DFT results

DFT (r2SCAN) gives MnSi15N32 (space group #148) (remark: the magnetic order is undecided) a net spin moment of 0.06 μB per atom.
DFT (r2SCAN) gives Li7MgGa3Al4O15 (space group #12) a net spin moment of 0.00 μB per atom.
DFT (r2SCAN) gives Ba3In2O6 (space group #139) a net spin moment of 0.00 μB per atom.
r²SCAN+rVV10 gives Ag2MgTe2 (space group P-3m1) a net spin moment of 0.00 μB per atom.